Simulation summary

MoW3S8, sheet / HSE06 / ionization potential 6.13 eV
AlCl3 (space group C2/m), free-standing 2D crystal, thickness of 3 layers / optB88-vdW / ionization potential 8.05 eV
ordered AlTe0.5Se0.5, free-standing 2D crystal / PBE (remark: doubtful) / ionization potential 5.20 eV
beta-cristobalite SiO2 (space group I-42d), (110) surface, 7.1 Å film / RPBE+D3 / ionization potential 7.74 eV [lab value: SiO2 (amorphous): ionisation energy 9.4 eV]
In3PSb2 (space group Imm2), (010) slab, t_film = 6.7 Å / revTPSS / ionization potential 4.79 eV
BiSbTe3, neutral Bi on the Sb site in a sheet, calculated in a cell of 20 atoms / PBE+rVV10L / ionization potential 5.17 eV
ScCuTe2 (space group P3m1), (11-20) surface, 6.4 Å film / r²SCAN / ionization potential 5.03 eV
Al4GeO8 (space group C2/m), (001) slab, t_film = 15.2 Å / AM05 / ionization potential 6.62 eV
ordered Ga0.5Al0.5Sb (space group Pmc21), (010) slab, t_film = 7.6 Å / PBE / ionization potential 4.72 eV
rock salt LiCl (space group Fm-3m), (110) slab, t_film = 3.6 Å / PBE / ionization potential 7.04 eV
Ag2BrI (space group R3m), (11-20) surface, 4.5 Å film / PBEsol / ionization potential 5.49 eV
ordered AlP0.5As0.5 (space group R3m), (11-20) slab, t_film = 4.0 Å / HSEsol / ionization potential 6.35 eV